DFT results

We ran GGA-PBEsol on SnF2 (tin difluoride) (space group P42/mnm) and found that its E − E(P41212) is 88.46 meV atom⁻¹.
We ran RPBE on alpha-quartz silicon(IV) oxide (space group P3121) (remark: doubtful: it includes the strain energy of another functional's geometry) and found that its E − E(P41212) is 16.78 meV atom⁻¹.
When CO2 (carbon dioxide) (space group P3121) is calculated with GGA-PBE (remark: doubtful: it includes the strain energy of another functional's geometry), the E − E(P41212) is 93.19 meV atom⁻¹.
We ran r²SCAN on rutile tellurium(IV) oxide (remark: doubtful: it includes the strain energy of another functional's geometry) and found that its E − E(P41212) is 313.5 meV atom⁻¹.
When GeO2 (space group I41/amd) is calculated with r²SCAN (remark: doubtful: it includes the strain energy of another functional's geometry), the E − E(P41212) is -16.58 meV atom⁻¹.
When HS (space group F-43m) is calculated with r²SCAN (remark: doubtful: it includes the strain energy of another functional's geometry), the E − E(P41212) is 1014 meV atom⁻¹.